Computed values

formula & symmetry & case & method & remark & result \\
\hline
TiVGe2Si2 & C2 & (100) surface, 8.3 Å film & DFT-LDA & - & density of states within about 0.2 eV of the Fermi energy 0.653 states/eV per atom \\
2H-vanadium disulfide & #194 & sheet, 4 monolayers & DFT-LDA & - & density of states within about 0.2 eV of the Fermi energy 0.944 states/eV per atom; largest single-site spin moment (m_max) 0.001 μB \\
TaWSi4 & #65 & (010)-oriented surface, thickness t = 11.9 Å & DFT (r2SCAN) & - & density of states within about 0.2 eV of the Fermi energy 0.364 states/eV per atom \\
Ta3VSe8 & #12 & sheet, thickness 1 layer & DFT (r2SCAN) & - & density of states within about 0.2 eV of the Fermi energy 0.398 states/eV per atom; near-EF spin polarization -13.10 %; largest single-site spin moment (m_max) 1.433 μB \\
Zr2N & P42/mnm & - & DFT (PBEsol) & - & density of states within about 0.2 eV of the Fermi energy 0.514 states/eV per atom \\
hcp ruthenium & #194 & (0001)-oriented surface, thickness t = 6.4 Å & DFT (PBE) & - & density of states within about 0.2 eV of the Fermi energy 0.913 states/eV per atom \\
Co2PtPd & #47 & (110)-oriented surface, thickness t = 4.4 Å & DFT (PBE) & - & density of states within about 0.2 eV of the Fermi energy 1.329 states/eV per atom; near-EF spin polarization -77.16 %; largest single-site spin moment (m_max) 2.011 μB \\
TaZrN & #129 & (100)-oriented surface, thickness t = 6.2 Å & DFT (PBE) & - & density of states within about 0.2 eV of the Fermi energy 1.018 states/eV per atom \\
Co2Al3 & C2/m & (100) surface, 11.1 Å film & DFT (r2SCAN) & - & density of states within about 0.2 eV of the Fermi energy 0.517 states/eV per atom \\
Ti2CN & #166 & (11-20)-oriented surface, thickness t = 7.5 Å & DFT-LDA & - & density of states within about 0.2 eV of the Fermi energy 0.339 states/eV per atom \\
CdSnSeTe & #160 & - & DFT (PBEsol) & - & density of states within about 0.2 eV of the Fermi energy 0.190 states/eV per atom; average Fermi velocity 5.367 10⁵ m/s \\
LiAg2Cd & #225 & (110)-oriented surface, thickness t = 4.7 Å & DFT (PBE) & doubtful & density of states within about 0.2 eV of the Fermi energy 0.384 states/eV per atom \\
WNi & P4/mmm & - & DFT (r2SCAN) & - & density of states within about 0.2 eV of the Fermi energy 0.836 states/eV per atom; average Fermi velocity 4.357 10⁵ m/s \\
pyrite copper disulfide & - & (001)-oriented surface, thickness t = 5.7 Å & r²SCAN+D3(BJ) & - & density of states within about 0.2 eV of the Fermi energy 0.796 states/eV per atom \\
CoNiSi2 & - & (010) film, roughly 12 angstroms thick, using the ordered phase's crystallographic axes & DFT (PBEsol) & - & density of states within about 0.2 eV of the Fermi energy 0.489 states/eV per atom \\
HfTiS2Se2 & P2/m & sheet, 2 layers & optB88-vdW & doubtful & density of states within about 0.2 eV of the Fermi energy 0.104 states/eV per atom \\